Simulation summary

formula	symmetry	method	remark	result
Er3RhZn2	P-3m1	r²SCAN	4f moments left out	magnetic moment 0.00 μB per atom
zinc blende aluminum nitride	-	r²SCAN	-	maximum directional lattice thermal conductivity at 300 K from the Boltzmann transport equation with r2SCAN 312.83 W/m-K
HfTaSe4	P3m1	r²SCAN	-	average volume per atom 25.2 A^3/atom
BaGdSb	I4/mmm	r²SCAN	-	shear modulus of elasticity 18 GPa; elastic modulus 46 GPa